Computed values

With r²SCAN on HSE06 geometries, we obtain for a sulfur–tantalum defect pair (S_O–Ta_Hf) in m-hafnium oxide (charge -1, spin 1, on the O site with 3 Hf at a mean 2.08 Å, about C1 symmetry, nucleus: Ta with 6 O at 2.14 to 2.24 Å and 1 S at 2.33 Å, part of the defect and with the most spin) (remark: transition-metal guests' couplings missed their lab check; the orbital term is left out, and may be large; the isotropic part lacks core polarization; in a test radical the isotropic part was over 25% off the all-electron value) a ¹⁸¹Ta anisotropic hyperfine parameter b (A∥ = a + 2b) of 17.1 MHz.